Simulation summary

Compound & Symmetry & System & Functional & Remark & Result \\
\hline
bare (0001)-oriented slab of hexagonal La2O3 & - & surface O atom (bonded to 2 La, and to C of the adsorbate; 0.9 Å above the adsorbate-free surface's top heavy atom) beside intact adsorbed HCOOH, coverage 0.83 × 10¹⁴ cm⁻² & HSE06 ΔSCF on r2SCAN+rVV10 geometries & its lab check passed, but had no case like this; the substrate's O line converged slowly; at best metastable, as a reacted form is lower; a bond of the surface opens; a little less sure, as it converged slowly & O 1s binding energy shift relative to the substrate peak 2.07 eV \\
a-In-Ga-O (cation ratio In:Ga = 2:1) & - & O atom (neighbours Ga at 1.84 Å (which has 3 O), In at 2.09 Å (5 O), In at 2.13 Å (6 O); 3.39 Å from the defect) at an O vacancy holding one H (charge -1; as H on metal; the missing O was bonded to 2 In and 2 Ga; nearest metals In at 1.9 Å, Ga at 1.9 Å, Ga at 2.1 Å, In at 2.6 Å and Ga at 3.5 Å) & r2SCAN ΔSCF & not checked against measurements; a learned potential made the glass; metals trap two of the electrons, and in HSE06 such forms are almost never as stable as charge +1; without the cell's charged background, about 0.2 eV higher per unit of positive charge & E_B(O 1s) − ⟨E_B(O 1s, defect-free film)⟩ -0.03 eV \\
SiO2 on Si0.75Ge0.25(110) pseudomorphic to Si & - & O atom (bonded to 2 Si at 1.62 Å with an angle of 138°; 2.2 Å from the defect's centre; 1.8 Å into the amorphous SiO2 from the interface) at a Si dangling bond (backed by two O and one Si) with added Cl (charge 0; 1.8 Å into the amorphous SiO2 from the interface) in a stack & HSE06 ΔSCF & atoms' shifts narrowly missed their lab check; one small model of the interface & O 1s core-level shift relative to the same atom in the defect-free structure 0.20 eV \\
a-Ga-Zn-O (cation ratio Ga:Zn = 5:1) & - & O atom (neighbours Ga at 1.88 Å (which has 4 O), Ga at 1.94 Å (3 O), Ga at 1.94 Å (5 O), Zn at 2.47 Å (5 O); 2.66 Å from the defect) at interstitial H (charge -1; as H on metal; nearest metals Ga at 1.5 Å, Zn at 2.1 Å, Ga at 2.5 Å, Ga at 2.8 Å and Ga at 2.9 Å) & r2SCAN ΔSCF & not checked against measurements; a learned potential made the glass; usually not the lowest form at this charge; without the cell's charged background, about 0.2 eV higher per unit of positive charge & E_B(O 1s) − ⟨E_B(O 1s, defect-free film)⟩ 0.21 eV \\
tetragonal HfSiO4 & I41/amd & Si-on-Hf antisite neighboring the O vacancy, charge 0, atom: O with 2 Si at 1.67 to 1.71 Å and 1 Hf at 2.19 Å, 1.7 Å from the defect & PBEsol ΔSCF on r2SCAN geometries & such values missed their lab check & O 1s BE shift vs. pristine crystal 1.40 eV \\
α-cristobalite SiO2(101) with 4.9 Q³ silanols/nm² & - & O atom (in C2H6O2Sb; bonded to C and Sb; accepting an H bond from O) of the adsorbed product of the step O-Sb(OEt)2* + H2O → O-Sb(OH)(OEt)* + EtOH (earlier: Sb(OEt)3 binds at O-H and loses OEt as EtOH), coverage 0.61 × 10¹⁴ cm⁻² & HSE06 ΔSCF on r2SCAN+rVV10 geometries & not checked against measurements; the product may have lower forms; less sure, as electrons probably drifted into a level that the hole pulls down & core-level O 1s binding-energy shift (relative to O bonded to C and Sb in gaseous Sb(OEt)3) 0.67 eV \\
amorphous In-Ga-Zn-O (In:Ga:Zn = 2:1:3) & - & O atom (of a hydroxyl; neighbours Ga at 1.94 Å (which has 4 O), Zn at 2.03 Å (4 O), Zn at 2.28 Å (5 O); H at 0.986 Å; 0.99 Å from the defect) at interstitial H (charge -1; as a hydroxyl; nearest metals Zn at 2.4 Å, Ga at 2.4 Å, Zn at 2.4 Å, Zn at 2.7 Å and Ga at 3.1 Å) & r2SCAN ΔSCF & a learned potential made the glass; it may ionize in a larger cell; metals trap two of the electrons, and in HSE06 such forms are almost never as stable as charge +1; without the cell's charged background, about 0.2 eV higher per unit of positive charge & E_B(O 1s) − ⟨E_B(O 1s, defect-free film)⟩ 1.88 eV \\
SiO2 on Si(001) (model 3) & - & O atom (bonded to 2 Si at 1.62 to 1.63 Å with an angle of 137°; 3.5 Å from the defect's centre; 3.0 Å into the amorphous SiO2 from the interface) at a Si dangling bond (backed by three Si, a centre of the Pb family) with added NH2 (charge 0; 0.1 Å into the amorphous SiO2 from the interface) in a stack & r2SCAN ΔSCF on HSE06 geometries & atoms' shifts narrowly missed their lab check; one small model of the interface & O 1s core-level shift relative to the same atom in the defect-free structure 0.08 eV \\
hafnium zirconium oxide (HfZrO4) & Pc & Ta atom occupying a Hf lattice site neighboring H at an interstitial site, polar orthorhombic phase, Hf and Zr in alternate (001) planes, charge -2, atom: O with 2 Zr at 2.16 to 2.29 Å, 1 Hf at 2.23 Å and 1 Ta at 2.27 Å, 2.3 Å from the defect & r2SCAN ΔSCF & such values missed their lab check & O 1s BE shift referenced to the same crystallographic site in the pristine host -0.60 eV; ΔE_B(O 1s) relative to the perfect-crystal O site average -0.38 eV; initial-state component of the oxygen 1s XPS chemical shift, referenced to the same crystallographic site in the defect-free host -0.41 eV; ΔE_B(O 1s) due to final-state effects (vs. the same site in the pristine host) -0.19 eV \\
hydroxylated monoclinic HfO2(001), with 7.6 bridging OH per nm² & - & O atom (in C9H21O3Ti; bonded to C and Ti, and to Hf of the surface) of the adsorbed product of the step O-H* + Ti(OiPr)4 → O-Ti(OiPr)3* + iPrOH, coverage 0.95 per nm² & r2SCAN ΔSCF on r2SCAN+rVV10 geometries & not checked against measurements; the product may have lower forms & core-level O 1s binding-energy shift relative to O bonded to C and Ti in gaseous Ti(OiPr)4 0.00 eV; initial-state part of the O 1s shift (relative to O bonded to C and Ti in gaseous Ti(OiPr)4) 1.02 eV; final-state (screening) part of the O 1s shift (relative to O bonded to C and Ti in gaseous Ti(OiPr)4) -1.02 eV \\
a-Ga-Zn-O (cation ratio Ga:Zn = 1:5) & - & O atom (of a hydroxyl; neighbours Zn at 1.94 Å (which has 4 O), Zn at 2.02 Å (4 O), Zn at 2.12 Å (4 O); H at 0.975 Å; 0.97 Å from the defect) at an O vacancy holding two H (charge +2; as one H on metal and a hydroxyl; the missing O was bonded to 1 Ga and 3 Zn; nearest metals Ga at 1.7 Å, Zn at 2.1 Å, Zn at 2.1 Å, Zn at 2.3 Å and Zn at 3.4 Å) & HSE06 ΔSCF on r2SCAN geometries & a learned potential made the glass; without the cell's charged background, about 0.2 eV higher per unit of positive charge & E_B(O 1s) − ⟨E_B(O 1s, defect-free film)⟩ 1.83 eV \\
beta-Ga2O3 & C2/m & Hf on Ga's site next to interstitial O, charge -1, on the Ga site with 6 O at 1.94 to 2.07 Å, atom: O with 2 Ga at 1.91 to 1.92 Å, 1 Hf at 2.04 Å and 4 O at 2.28 to 2.47 Å, part of the defect & PBEsol ΔSCF on r2SCAN geometries & such values missed their lab check & ΔE_B(O 1s) relative to the perfect-crystal O site average -2.06 eV \\
hydroxylated α-Al2O3(0001), with 15.3 bridging OH per nm² & - & O atom (in C4H10AlO3; bonded to H, O and Al; donating an H bond to O) of the adsorbed product of the step O-AlEt2* + O3 → O-AlEt(CH2CH2-OOOH)* (earlier: AlEt3 monomer binds at O-H and loses Et as C2H6), coverage 0.73 per nm² & r2SCAN ΔSCF on r2SCAN+rVV10 geometries & not checked against measurements; the product may have lower forms; less sure, as electrons probably drifted into a level that the hole pulls down & O 1s core-electron binding energy shift (ΔCEBE) relative to O bound to O in an isolated O3 molecule -4.03 eV; final-state contribution ΔE_final to the O 1s BE shift from O bonded to a neighboring O in gaseous O3 -2.03 eV \\
amorphous In-Ga-Zn oxide (In:Ga:Zn = 5:1:3) & - & O atom (neighbours Zn at 1.93 Å (which has 4 O), Zn at 1.98 Å (4 O), Zn at 2.00 Å (4 O), In at 2.35 Å (5 O); 3.05 Å from the defect) at an O vacancy holding one H (charge +1; as H on metal; the missing O was bonded to 3 In and 1 Zn; nearest metals Zn at 1.9 Å, In at 2.1 Å, In at 2.2 Å, In at 2.8 Å and Zn at 3.0 Å) & LAK ΔSCF on r2SCAN geometries & not checked against measurements; a learned potential made the glass; without the cell's charged background, about 0.2 eV higher per unit of positive charge & E_B(O 1s) − ⟨E_B(O 1s, defect-free film)⟩ -0.36 eV \\
Al2O3 on InGaZnO4 (both amorphous) & - & O atom (bonded to 1 Zn at 1.99 Å and 3 In at 2.15 to 2.22 Å; 3.2 Å from the defect's centre; 3.0 Å into the amorphous InGaZnO4 from the interface) at an O vacancy with added N (charge +1; 0.1 Å into the amorphous InGaZnO4 from the interface) in a stack & r2SCAN ΔSCF on HSE06 geometries & atoms' shifts narrowly missed their lab check; one small model of the interface; includes a wider rearrangement of the stack & oxygen 1s binding energy minus its average over the interior of the amorphous InGaZnO4 lacking the defect -0.10 eV \\
a-Ga-Zn-O (cation ratio Ga:Zn = 1:2) & - & O atom (neighbours Ga at 1.89 Å (which has 3 O), Zn at 1.91 Å (4 O), Zn at 2.01 Å (4 O); 3.41 Å from the defect) at an O vacancy holding one H (charge -1; as H on metal; the missing O was bonded to 1 Ga and 3 Zn; nearest metals Ga at 1.7 Å, Zn at 1.9 Å, Zn at 2.1 Å, Zn at 2.3 Å and Ga at 3.5 Å) & HSE06 ΔSCF on r2SCAN geometries & not checked against measurements; a learned potential made the glass; metals trap two of the electrons, and in HSE06 such forms are almost never as stable as charge +1; without the cell's charged background, about 0.2 eV higher per unit of positive charge & E_B(O 1s) − ⟨E_B(O 1s, defect-free film)⟩ -0.80 eV \\